DFT results

Calculations on Fe5Pt3Pd2 (P4/mmm) with MACE-MPA-0 (machine-learned potential) yield an elastic constant C44 of 100.4 GPa, a Poisson's ratio (Hill average) of 0.311, a longitudinal speed of sound in a polycrystal of 4.795 km/s, a transverse speed of sound in a polycrystal of 2.512 km/s and an elastic Debye temperature of 346.5 K. Calculations on a (001)-oriented orthorhombic BaCdS2 surface (Pnma) (20.7 Å thick layer) with hybrid DFT (HSE06) yield an electron affinity of 3.97 eV. Calculations on Ta at the Mo position in triclinic Ti2WMoC3 (P1) (1/4 substitution) with rev-vdW-DF2 yield a density of states within about 0.4 eV of the Fermi level of 0.371 states/eV per atom. Calculations on a neutral Se vacancy in rhombohedral TaMoS3Se (R3m) (vs. pure elements, 24 atoms/cell) with rVV10 yield a formation energy of 2.81 eV. Calculations on a (010)-oriented orthorhombic Mg2ZnO3 surface (Cmmm) (12.7 Å thick layer) with hybrid DFT (HSE06) yield an ionization energy of 5.24 eV. Calculations on a (010)-oriented M-gadolinium orthoniobate surface (5.5 Å thick layer) with DFT (r2SCAN) yield a net magnetic moment of 1.17 μB/atom. Calculations on hexagonal La3Au2Ag3 (P-62m) with DFT (r2SCAN) yield a density of states within about 0.2 eV of the Fermi level of 0.754 states/eV per atom. Calculations on a neutral Ag vacancy in monoclinic AgAu3Cu2Sn2 (Pm) (cell size N_atoms = 32) with HSEsol yield a density of states within about 0.4 eV of the Fermi level of 0.289 states/eV per atom. Calculations on monoclinic Mo2AsS2 (P21/m) with DFT (r2SCAN) yield a density of states within about 0.2 eV of the Fermi level of 0.321 states/eV per atom. With HISS+SOC, we obtain for monoclinic TlGeF2Br (P21/m) a calculated band gap of 3.85 eV. With DFT (PBEsol), we obtain for Mn at the Ta position in orthorhombic ditantalum pentoxide (Cmmm) (1/12 substitution) a net spin moment of the cell of 2 μB and a largest spin moment on one atom of 1.801 μB. With hybrid DFT (HSE06), we obtain for tetragonal HfNb11Mn8Ru4 (I4/mmm) a density of states within about 0.4 eV of the Fermi level of 0.341 states/eV per atom. With DFT (r2SCAN), we obtain for vanadium at the Ti position (site 4 of 4) in Magnéli phase tetratitanium heptaoxide (1/16 substitution) (remark: doubtful: the cells may be in different spin or electronic states, so their differences needn't come from the stated change) a mean distance from the doped site to its 6 nearest neighbours of 2.040 Å and a change in volume per atom of -0.150 %. With DFT (r2SCAN), we obtain for Sn at the Fe position in Rh2O3(II)-type diiron trioxide (1/16 substitution) a lattice constant a of 7.408 Å, a lattice constant b of 5.069 Å, a lattice constant c of 5.208 Å and a change in volume per atom of -2.441 %. With DFT (PBEsol), we obtain for a (110)-oriented monoclinic CsK4H5 surface (C2/m) (11.5 Å thick layer) an ionization energy of 3.27 eV. Calculations on Ca2ScSbO6 (Fm-3m) with revTPSS yield a volume of 12.9 Å³/atom.